Computed values

Formula	System	Theory	Remark	Result
a-SiO2 (4.1 OH/nm²)	Cl atom (in Cl2Mo; bonded to Mo; Cl-Mo 2.24 Å) of the adsorbed product of the step O-H* + (O)2MoCl3* → (O)3MoCl2* + HCl (earlier: MoCl5 binds at O-H and loses Cl as HCl, then the grafted group loses Cl as HCl to another O-H), areal coverage of 0.69 per square nanometer	r²SCAN on r²SCAN+rVV10 geometries	one small patch, and a learned potential made the glass; the surface is metastable, as it has a lower form; the product may have lower forms	Bader charge of Cl (ground state) -0.43 e; Bader charge of Cl (with the core hole, counting its charge) 0.15 e; adsorbate's gain of Bader electrons with the core hole (which overstates the charge transfer) 0.33
the gas-phase dissociative electron attachment e⁻ + SnMe2(iPr) → SnMe2⁻ + iPr	-	CCSD(T)//ωB97X-D3(BJ)	not checked against measurements	thermochemical threshold energy at 0 K 0.62 eV